Simulation summary

r2SCAN meta-GGA run on trimolybdenum silicide (Mo3Si) (Pm-3n, No. 223), Be diffusion by exchange with a vacancy, Mo-substitutional, in a pair with V_Mo, rich limits at Δμ_i = 0 or zero vacancy formation energy, whichever is reached first, without other compounds (remark: this method missed its lab check; an upper bound; diffusion in real samples may be far faster) finished: E_a for diffusion, equilibrium c_v, Mo-rich = 3.68 eV, E_a for diffusion, equilibrium c_v, Si-rich = 3.24 eV
BEEF-vdW on rev-vdW-DF2 geometries run on (111) face of Ge with one Ge–H bond per top-layer atom, ordered monolayer of the alkyne C14H26 (Ge-H* + R-C≡CH → Ge-CH=CHR*, R = dodecyl), Γ = 4.81 molecules nm⁻², 2/cell (remark: not checked against measurements) finished: per-molecule reaction energy ΔE_r (from the uncoated surface and gaseous reactant, ΔE_r < 0 favorable) = -2.49 eV
r²SCAN on HSE06 geometries run on beta-trisilicon tetranitride (P63/m, No. 176), Bi at the Si position, charge -2, spin 1/2, about Cs symmetry, nucleus: N with 2 Si at 1.67 Å and 1 Bi at 2.17 Å, 2.17 Å from the atom with the most spin finished: e²Qq/h (¹⁴N) = -1.48 MHz, spin density integrated over the atom's Voronoi cell = 0.015 electrons
r²SCAN on HSE06 geometries run on zircon-type hafnium(IV) silicate, complex of F at the O position and the Hf vacancy, 0 charge state, S = 1/2, symmetry close to C1 (remark: this charge is never the stable one) finished: total spin population on the F atoms = 0.00 electrons, total spin population on the Hf atoms = -0.01 electrons, total spin population on the O atoms = 1.02 electrons, total spin population on the Si atoms = -0.01 electrons
DLPNO-CCSD(T)/CBS//B3LYP-D4 plus ωB97M-V/SMD solvation run on formation of SiH3(OH) and GeF2(OH)2 from H2O and GeF2(OH)(OSiH3) in aqueous solution, purely implicit solvation in pure water, undissociated molecules at 1 M (remark: checked against only a few measurements) finished: reaction Gibbs energy Δ_rG at 25 °C = -4.8 kJ/mol
optB88-vdW//rev-vdW-DF2 run on Ta(CH3O)2(NH2)* dissociation into Ta(CH3O)2* + NH2* on the nitrogen-terminated (10-11) surface of ε-TaN (remark: this method puts whole depositions too far uphill) finished: energy of reaction with all species adsorbed separately = -0.47 eV
HSE06 on r²SCAN geometries run on amorphous In-Ga-Zn oxide (In:Ga:Zn = 3:1:2), O atom (bonded to 3 In; 3.71 Å from the defect) at an O vacancy with one H 2.0 Å away (charge -1; as H on metal; the missing O was bonded to 3 In; the metals nearest to the vacant site are In at 1.7 Å, In at 1.7 Å, In at 2.2 Å, Ga at 3.6 Å and Ga at 3.6 Å) (remark: such values missed their lab check; a learned potential made the glass; metals trap two of the electrons, and in HSE06 such forms are almost never as stable as charge +1) finished: ¹⁷O quadrupolar coupling constant C_Q = 4.38 MHz
rev-vdW-DF2 run on Rh(EtCp)(CO)2 adsorbed on Rh(111) precovered with 7.6 O per nm², supercell area of 1.57 nm² (remark: the layer rearranges into a higher form than its reference, and a lower one may exist; the layer has a lower arrangement that the search missed; the search may have missed a lower arrangement of the layer) finished: shortest adsorbate-surface Rh-Rh bond length = 2.62 Å, nearest surface Rh distance from adsorbate C = 1.96 Å, maximum C-C bond length within the adsorbate = 1.54 Å, longest Rh-C bond length in the adsorbate = 2.28 Å, d_C–O of the adsorbed species = 1.17 Å
harmonic transition-state theory on r²SCAN+rVV10//rev-vdW-DF2 run on reaction Si3H8* → SiH3SiH2* + SiH3* on Si-terminated IrSi(011) (axes b < a < c) precovered with 5.1 F per nm², supercell area of 1.57 nm² (remark: the same calculation in rev-vdW-DF2 missed its lab check on clean surfaces' barriers; an adsorbed state may be short-lived; it may split as it lands; the surface itself rearranges; only an estimate, as no saddle converged; further bonds break past the saddle) finished: log10(k_1/s⁻¹), forward step, T = 200 °C = 10.4, log10(k_1/s⁻¹), forward step, T = 300 °C = 10.6, log10(k_1/s⁻¹), forward step, T = 400 °C = 10.7
harmonic transition-state theory on optB88-vdW//rev-vdW-DF2 run on surface reaction CCCHC(CF2)O* → CCCHC(CF)O* + F* over θ-CuAl2(101) (Al/Cu termination) (remark: the same calculation in rev-vdW-DF2 missed its lab check on barriers) finished: log10(k_1/s⁻¹), forward step, T = 200 °C = 7.8, log10(k_1/s⁻¹), forward step, T = 300 °C = 8.6, log10(k_1/s⁻¹), forward step, T = 400 °C = 9.1, log10 of the reverse rate constant in s⁻¹ at 300 °C, per site at unit coverages = -6.5
HSE06 on r²SCAN+rVV10 geometries run on rock-salt Al0.75Sc0.25N co-doped with 8.33 at.% Mg and 8.33 at.% Zr (cation basis), fully relaxed, single Al28Sc12Zr4Mg4N48 SQS (remark: the same calculation in r2SCAN+rVV10 missed its lab check) finished: energy above the wurtzite phase = 68.5 meV per formula unit
ωB97M-V//r²SCAN+rVV10 run on OH-terminated anatase TiO2(001) with 4.7 terminal OH groups per nm², reaction O-Ti(OiPr)3* → O-Ti(OH)(OiPr)2* + MeCH=CH2 (alkene elimination; following O-H* + Ti(OiPr)4 → O-Ti(OiPr)3* + iPrOH; the grafted Ti is bonded to one O and one OH of the surface), 1.28 nm² supercell (remark: not checked against measurements) finished: reaction energy to the separated products = 1.14 eV, best-site reaction energy, products separated = 0.80 eV, surface reaction energy excluding product desorption = 0.54 eV, energy of desorption of the gaseous product = 0.60 eV
HSE06 hybrid DFT run on wurtzite aluminium nitride (P63mc, No. 186), complex of Li at the Al position and S at the N position, charge 0, spin 1/2, about Cs symmetry, nucleus: Al with 4 N at 1.87 to 1.90 Å, 1.9 Å from the atom with the most spin, mean of 2 alike (remark: the isotropic part lacks core polarization) finished: smallest-magnitude principal value of the ²⁷Al hyperfine tensor = -24.8 MHz, aluminum-27 A-tensor principal value ranked second by magnitude = -27.9 MHz, aluminum-27 A-tensor principal value with the largest magnitude = -28.9 MHz
HSE06 hybrid DFT run on wurtzite GaN (P63mc), W on Ga's site, charge +2, spin 1/2, about Cs symmetry, nucleus: Ga with 4 N at 1.92 to 2.01 Å, 3.23 Å from the atom with the most spin (remark: the isotropic part lacks core polarization) finished: isotropic hf interaction constant a of ⁶⁹Ga = 132 MHz, anisotropic part (A∥ − a_iso)/2 of the ⁶⁹Ga hyperfine interaction = 6.94 MHz
r²SCAN+rVV10 run on otherwise clean InP(001)-2×4 with mixed dimers, reaction AsH2C(CH3)3(g) + Cl* → AsHC(CH3)3* + HCl(g) (exchange with a surface group; the molecule's H atom bonds to the surface group's Cl atom, and the rest of the molecule stays on the surface) at a surface In atom, a neighbouring P bears H, 2.77 nm² cell (remark: charges from the smooth valence density) finished: net charge on the reacting In atom from Bader analysis of the transition state = 0.67 e, net charge on the reacting Cl atom from Bader analysis of the transition state = -0.49 e, net charge on the reacting As atom from Bader analysis of the transition state = 0.12 e, net charge on the reacting H atom from Bader analysis of the transition state = 0.23 e
LAK ΔSCF on r²SCAN geometries run on amorphous Ga-Zn oxide (Ga:Zn = 5:1), O atom (neighbours Ga at 1.80 Å (which has 4 O), Ga at 1.80 Å (4 O); 2.58 Å from the defect) at an O vacancy with one H 2.9 Å away (charge -1; as H on metal; the missing O was bonded to 3 Ga; the metals nearest to the vacant site are Ga at 1.5 Å, Ga at 1.6 Å, Ga at 2.1 Å, Ga at 3.1 Å and Ga at 3.5 Å) (remark: not checked against measurements; a learned potential made the glass; metals trap two of the electrons; without the cell's charged background, about 0.2 eV higher per unit of positive charge) finished: O 1s binding energy relative to the average for oxygen in the defect-free film = -0.72 eV